Calculated properties

adsorbate-free (111) surface of CoSi₂ with Si/Co/Si as its top three atomic layers, C atom (bonded to H, 2 C and Ni; one of 6 alike) of intact adsorbed NiCp2, adsorbate coverage of 0.91 per nm² / r²SCAN on r²SCAN+rVV10 geometries (remark: partly dissociated, with a bond stretched by over 18%) / ground-state q_Bader(C) -0.10 e / Bader atomic charge q(C) in the core-hole final state, hole charge counted -1.26 e / increase in the adsorbate's Bader electron population with the core hole (an overestimate of the charge transfer) 0.73 / max–min spread in initial-state C 1s chemical shifts among like atoms 0.33 eV
β-Si3N4(0001) with 6.0 NH2 and 6.0 NH per nm², C atom (in a molecule with no bond to the surface; bonded to N and 3 C; one of 2 alike) of intact adsorbed W(NtBu)2(NMe2)2, coverage 0.67 per nm² / r²SCAN on r²SCAN+rVV10 geometries / ground-state q_Bader(C) 0.47 e / Bader atomic charge q(C) in the core-hole final state, hole charge counted -0.65 e / increase in the adsorbate's Bader electron population with the core hole (an overestimate of the charge transfer) 0.05
Ru(0001), with a full layer of H in fcc hollows, C atom (bonded to 2 H, N and C; one of 2 alike) of intact adsorbed SiH3(NEt2), coverage 0.99 per nm² / r²SCAN on r²SCAN+rVV10 geometries / ground-state q_Bader(C) 0.32 e / Bader atomic charge q(C) in the core-hole final state, hole charge counted -0.75 e / increase in the adsorbate's Bader electron population with the core hole (an overestimate of the charge transfer) 0.44
bare 4H-SiC(11-20), C atom (bonded to H and 2 C, and to C of the surface) of intact adsorbed aniline, coverage 0.93 per nm² / r²SCAN on r²SCAN+rVV10 geometries / ground-state q_Bader(C) 0.06 e / Bader atomic charge q(C) in the core-hole final state, hole charge counted -0.86 e / increase in the adsorbate's Bader electron population with the core hole (an overestimate of the charge transfer) 0.70